According to HSE06@PBE, the (110) surface of LiAgTe (F-43m) (11.5 Å film) has an electron affinity (EA) of 2.86 eV.
According to r2SCAN, a Hg-for-Al substitution (Hg(Al)) (site 4 of 5) in TiMoAl10 (P312) (1 out of 30) (remark: doubtful) has a density of states within about 0.4 eV of the Fermi energy of 0.487 states/eV per atom.
At the r2SCAN level, a (010)-oriented surface of GeSi2 (Imm2) (H-terminated 17.7 Å slab) shows an ionization energy of 4.68 eV.
At the r2SCAN level, TaMoN (P4/nmm) shows a density of states within about 0.4 eV of the Fermi energy of 0.259 states/eV per atom.
At the PBE level, a neutral Zn-on-Cd antisite in CdZn3O4 (P3m1) (32-atom cell, from the pure elements) (remark: doubtful: it includes the strain energy of another functional's geometry) shows a defect formation energy of -1.40 eV.
According to PBEsol, ordered PbHf0.25Zr0.75O3 (I4mm) has a formation energy from the elements of -2.58 eV atom⁻¹.
At the r2SCAN+D3(BJ) level, TiMoS4 (Cm) shows a lattice parameter a of 5.621 Å, a lattice parameter b of 3.244 Å, a c-axis lattice parameter of 12.19 Å, a mass density of 4.115 g/cm^3, an avg. NN distance rNN of 2.412 Å and an average distance from Mo to its 6 nearest neighbors of 2.417 Å.
At the PBEsol level, a neutral Ba vacancy in BaCuF4 (Cmc21) (24-atom cell) (remark: doubtful) shows a mean outward displacement of first-shell atoms from the defect site of 0.148 Å and a maximum host-atom displacement of 0.283 Å.
According to revTPSS, a 2D slab of germanium monoselenide (GeSe) has an electron affinity (EA) of 3.29 eV.
At the PET-OMAD-S (machine-learned potential) level, a (010)-oriented surface of gamma-alane (3.7 Å thick film) shows an E_surf of 0.50 J/m².
At the optB86b-vdW level, the (10-10) surface of HfZr2N3 (P-3m1) (11.1 Å film) shows a density of states within about 0.2 eV of the Fermi energy of 0.394 states/eV per atom.
According to PBEsol, a (0001)-oriented surface of lutetium trifluoride (LuF3) (P-3c1) (6.8 Å thick film) has an ionization energy of 8.83 eV.